DFT results

| compound | symmetry | system | theory | remark | result |
|---|---|---|---|---|---|
| In$_2$O$_3$ in the amorphous state | - | In atom (with a share of the trapped electrons; neighbours O at 2.11, 2.20, 2.21 and 2.22 Å; nearest metal In at 3.11 Å; 1.69 Å from the defect) at an O vacancy (charge 0; the missing O was bonded to 3 In; nearest metals In at 1.7 Å, In at 2.0 Å, In at 2.6 Å, In at 3.8 Å and In at 3.8 Å) | r2SCAN meta-GGA | a learned potential made the glass; it may ionize in a larger cell | change in s-orbital occupation in the atomic sphere relative to the same atom in the defect-free structure 0.10 |
| gaseous GaOI | - | name: iodooxogallium | ωB97X-D3(BJ) | - | q$_{Hirshfeld}$(Ga) 0.52 e; q$_{Hirshfeld}$(O) -0.51 e; q$_{Hirshfeld}$(I) -0.02 e |
| Ru(0001), with a quarter layer of O in hcp hollows (2×2) | - | O atom (in O2Ru; bonded to Ru, and to Ru of the surface) of reacted RuO4 (split into O2Ru (on Ru) and 2 × O (on Ru)), coverage 0.99 per nm² | r²SCAN ΔSCF on r²SCAN+rVV10 geometries | its lab check passed, but had no case like this; other products may be lower | O 1s core-level binding energy relative to E$_F$ (calibrated against one experimental peak) 529.81 eV |
| SnRhHf | P$\bar{6}$2c, No. 190 | relaxed using the r2SCAN functional | HSE06 hybrid DFT | - | areal ballistic conductance for transport normal to the (0001) plane 0.319 ×10¹⁵ S/m²; areal ballistic conductance for transport normal to the (10$\bar{1}$0) plane 0.114 ×10¹⁵ S/m²; areal ballistic conductance for transport normal to the (11$\bar{2}$0) plane 0.116 ×10¹⁵ S/m²; areal ballistic conductance for transport normal to the (10$\bar{1}$1) plane 0.229 ×10¹⁵ S/m² |
| Ta single atom + V_S(top) + V_S(bottom), nearest pair, in free-standing 1T-PtS$_2$ monolayer | - | - | RPBE on r²SCAN+rVV10 geometries | the same calculation in r2SCAN+rVV10 missed its lab check; may not be converged; the empty opening is metastable | ΔE$_{TS}$ for atom permeation, referenced to the gas-phase atom -5.58 eV |
| non-crystalline In-Ga oxide of metal composition In:Ga = 1:1 | - | In atom (neighbours O at 2.12, 2.13, 2.15, 2.22 and 2.26 Å; H at 1.83 Å; nearest metal Ga at 3.06 Å; 1.83 Å from the defect) at interstitial H (charge -1; as H on metal; nearest metals In at 1.8 Å, Ga at 2.3 Å, Ga at 2.9 Å, In at 3.0 Å and Ga at 3.2 Å) | r2SCAN meta-GGA | such values missed their lab check, which had only other elements; a learned potential made the glass; usually not the lowest form at this charge | ¹¹⁵In nuclear quadrupole coupling constant (C_Q) -174 MHz; asymmetry parameter η of the electric field gradient tensor 0.41 |
| the gas-phase dissociative ionization e⁻ + CH2(SiMe3)2 → (CH3)3SiCH2Si(CH2)(CH3)2 + H⁺ + 2 e⁻ | - | parent molecule: bis(trimethylsilyl)methane | PBE0-D3(BJ)//ωB97X-D3(BJ) | not checked against measurements | reaction threshold energy from thermochemistry at 0 K 17.80 eV |
| amorphous InGaZnO$_4$ with a low mass density of 5.24 g cm⁻³ | - | O atom (bonded to 1 In, 1 Ga and 1 Zn at 1.85 to 2.21 Å), non-defective cell, melt-quench realization 6 | r²SCAN with semicore states | such values missed their lab check; a learned potential made the glass | ¹⁷O C_Q 4.89 MHz |
| rearranged form of amorphous Si3N4 with F and NH, after replacing 3.4 N per nm² by 3 F each | - | 1.16 nm² surface cell | RPBE//r²SCAN+rVV10 | a rebuilt layer, which a real surface needn't reach; one patch of a glass that a learned potential made | ΔV$_{vac}$ relative to the unmodified surface, referenced to the bulk-like potential in the slab interior 0.70 eV |
| an isolated pair of neutral Fe and Bi atoms | - | lowest electronic state found, spin-unrestricted | scalar-relativistic LDA | unlike r2SCAN's | net number of unpaired electrons at 0.4 Å 1; net number of unpaired electrons at 0.7 Å 1; net number of unpaired electrons at 0.9 Å 1; net number of unpaired electrons at 1.2 Å 1; net number of unpaired electrons at 1.4 Å 1; net number of unpaired electrons at 1.5 Å 1 |
| native copper oxide modeled as Cu$_2$O(100) with 5.6 bridging OH nm⁻² | - | reaction O-[C3H9Si]* + Ru(EtCp)2 → O-Ru(EtCp)* + [C3H9Si]EtCp (Ru(EtCp)2 = bis(ethylcyclopentadienyl)ruthenium) at a full inhibitor layer of (dimethylamino)trimethylsilane (bound by SiMe3(NMe2) + H* → SiC3H9* + C2H7N; 2.8 per nm²), less one molecule per cell,, 1.43 nm² supercell | rev-vdW-DF2//r²SCAN+rVV10 | not checked against measurements; from a constrained structure, not a true saddle | ΔE‡ relative to the separated reactants 4.42 eV; barrier height measured from the adsorbed state 5.15 eV |
| amorphous HfO2 with 6.7 OH per nm² | - | reaction O-H* + HfCp2Me2 → O-Hf(C5H5)2Me* + CH4 (HfCp2Me2 = bis(cyclopentadienyl)dimethylhafnium) at a full inhibitor layer of (dimethylamino)trimethylsilane (bound by SiMe3(NMe2) + H* → SiC3H9* + C2H7N; 2.5 per nm²), less one molecule per cell,, 1.19 nm² cell, gas at 10 Pa | transition-state theory on HSE06-D3(BJ)//r²SCAN+rVV10 | not checked against measurements; one patch of a glass that a learned potential made; with estimated vibrations | Arrhenius parameter E$_a$ for the rate constant from the adsorbed state at 250 °C 1.18 eV; log10 of the first-order rate constant for reaction of the adsorbed species, in s⁻¹, at 250 °C -0.2; log10(k$_{rev}$/s⁻¹) at 250 °C -7.3; log10 of the reaction probability per surface collision at 250 °C -6.7 |
| CH$_2$C adsorbed on the Ir(211) surface | - | - | rev-vdW-DF2 | - | shortest C-Ir distance (adsorbate C, surface Ir) 1.99 Å; r(C–C) within the adsorbate 1.42 Å; length of the C–H bond in the adsorbed state 1.09 Å |
| bare (110) face of tungsten | - | MoO2Cl2 adsorbed on a full inhibitor layer of butylphosphonic acid (bound by BuPO3H2 → PC4H10O3* + ½ H2; 5.4 per nm²), less one molecule per cell,, 1.48 nm² supercell | transition-state theory on r²SCAN+rVV10 | not checked against measurements; it binds more strongly between the inhibitors; the adsorbed precursor is ionized, so this holds only at about one per cell; the reference layer relaxed to a lower form; with estimated vibrations | Arrhenius desorption activation energy of the intact molecule at 400 °C 1.34 eV; log₁₀ of the Arrhenius prefactor for desorption of the intact molecule, in s⁻¹, at 400 °C 16.4; 250 °C rate constant for desorption as the intact molecule, as log10(k/s⁻¹) 3.5; 400 °C rate constant for desorption as the intact molecule, as log10(k/s⁻¹) 6.4; 550 °C rate constant for desorption as the intact molecule, as log10(k/s⁻¹) 8.2 |
| EI fragmentation Zr(OH)$_4$ + e⁻ → [OH]⁺ + Zr(OH)$_3$ + 2e⁻ (gas phase) | - | - | ωB97M-V//ωB97X-D3(BJ) | not checked against measurements | reaction threshold energy from thermochemistry at 0 K 18.36 eV |
| capture of a free electron by vapor-phase Ta(OH)$_4$ with dissociation to Ta(OH)$_3$⁻ + OH | - | - | B2GP-PLYP-D3(BJ)//ωB97X-D3(BJ) | not checked against measurements; spin-contaminated | reaction threshold energy from thermochemistry at 0 K 4.51 eV |
| indium-doped wurtzite AlN (16.7% of cation sites) | - | (0001) film, ε$_{xx}$ = ε$_{yy}$ = 0%, single SQS cell (Al$_{40}$In$_8$N$_{48}$) | r²SCAN+rVV10 | - | cell volume normalized per cation site 22.22 Å3; lattice parameter ratio c/a 1.608; average internal parameter u 0.3806; average biaxial film stress σ$_f$ (compressive negative) -0.1 GPa |
| the reaction CoCl2* → CoCl* + Cl* on Si-terminated CoSi2(111) | - | - | harmonic transition-state theory on rev-vdW-DF2 | this method missed its lab check on barriers | lg(k$_{fwd}$/s⁻¹) at 200 °C 10.2; lg(k$_{fwd}$/s⁻¹) at 300 °C 10.6; lg(k$_{fwd}$/s⁻¹) at 400 °C 10.9; log10 of the reverse rate constant in s⁻¹ at 300 °C, per site at unit coverages 10.2; log10 of the probability of reaction per surface impingement from the gas at 300 °C 0.0 |
| gaseous InBr3(OMe2) | - | name: tribromo(dimethyl ether)indium | binary-encounter-Bethe (BEB) theory on Hartree-Fock orbitals with an ωB97M-V threshold | not checked against measurements | electron-impact TICS at 12 eV 1.13 Å²; electron-impact TICS at 15 eV 4.29 Å²; electron-impact TICS at 20 eV 9.36 Å²; electron-impact TICS at 30 eV 16.0 Å²; electron-impact TICS at 50 eV 21.2 Å²; electron-impact TICS at 70 eV 22.1 Å² |
| unsupported (110) nanosheet comprising 12 cationic layers of t-ZrO$_2$ (P42/nmc) | - | Miller indices referred to a 3.6 × 3.6 × 5.2 Å cell, clean surface | r²SCAN+rVV10 | not checked against measurements; it may have no barrier to the lower form; only metastable | mean cation–O bond length for 2-coordinate O at the surface 2.04 Å; average Bader charge on surface O atoms bonded to 2 cations -1.27 e; mean cation–O bond length for 3-coordinate O at the surface 2.12 Å; average Bader charge on surface O atoms bonded to 3 cations -1.34 e |
| gas-phase reaction Hf(NHtBu)4 → Hf(NHtBu)3 + NHtBu | - | - | ωB97M-V//PBE0-D3(BJ) | not checked against measurements | bond dissociation enthalpy at 298 K 423.7 kJ mol⁻¹; ΔG$_{rxn}$ at 298 K and 1 bar 363 kJ mol⁻¹; ΔG$_{rxn}$ at 500 K and 1 bar 319 kJ mol⁻¹; ΔG$_{rxn}$ at 700 K and 1 bar 275 kJ mol⁻¹ |
| Ni diffusion along the Σ5 (001) twist grain boundary in fcc Cu | - | - | RPBE | the same calculation in r2SCAN missed its lab check | relative energy of substitutional Ni, referenced to the most stable Ni state there 0.00 eV; relative stability of the Ni_Cu–V_Cu pair (energy above the most stable Ni state there) 0.52 eV |
| Zr$_5$CSb$_3$ | P6$_3$/mcm, No. 193 | relaxed using the r2SCAN functional | HSE06 + Boltzmann transport with a constant relaxation time | the same calculation in r2SCAN missed its lab check on Hall coefficients for a constant mean free path | weak-field ordinary Hall coefficient at 295 K with the magnetic field along the a axis -3.77 ×10⁻¹⁰ m³/C; weak-field ordinary Hall constant at 295 K for a c-axis field (positive if hole-like) -26.5 ×10⁻¹⁰ m³/C; directional mean of the ordinary Hall coefficient for ω$_{cτ}$ ≪ 1 at 295 K (R$_H$ < 0 for electrons) -11.4 ×10⁻¹⁰ m³/C |
| GeAsSe | Pnna, No. 52 | N replacing Se ($\mathrm{N_{Se}}$) | DD-RSH-CAM | this method missed its lab check | trap level E$_t$ − E$_v$ (+/0) 0.52 eV; trap depth E$_c$ − E$_t$ (+/0) 1.96 eV; trap level E$_t$ − E$_v$ (0/−) 1.00 eV; trap depth E$_c$ − E$_t$ (0/−) 1.48 eV |